Formula; System; Method; Remark; Vibrational frequency in the harmonic approximation [cm-1]; Harmonic vibrational frequency upon H-to-D isotopic substitution [cm-1]
bare Si(100), with buckled dimers (p(2×2)); "band of the rock of CH3 bonded to N (mixed with the antisymmetric deformation of CH3 bonded to N; the highest in wavenumber of 3 such; one mode per cell) at the reacting site after the step SiMe3(NMe2) → SiMe3* + NMe2*, 1.2 nm² cell"; r2SCAN+rVV10; the product may have lower forms; 1293; 1209